Simulation summary

A surface O atom (bonded to Si, and to P of the adsorbate; 0.4 Å below the adsorbate-free surface's top heavy atom; one of 2 alike) beside the adsorbed product of the step O-H* + O-PCl2* → (O)2PCl* + HCl (earlier: PCl3 binds at O-H and loses Cl as HCl) on am-SiO2 with a surface OH concentration of 4.1 per nm² (adsorbate coverage of 0.69 per nm²) was studied in r²SCAN ΔSCF on r²SCAN+rVV10 geometries (remark: its lab check passed, but had no case like this; one small patch, and a learned potential made the glass; the surface is metastable, as it has a lower form; the product may have lower forms), where its core-level O 1s binding energy (from the vacuum level of the adsorbate-free surface, calibrated to one measured line) equals 538.65 eV, its core-level O 1s binding-energy shift (relative to the substrate's own line) equals 0.44 eV, its initial-state part of the O 1s shift (relative to the substrate's own line) equals 0.63 eV and its final-state (screening) part of the O 1s shift (relative to the substrate's own line) equals -0.19 eV.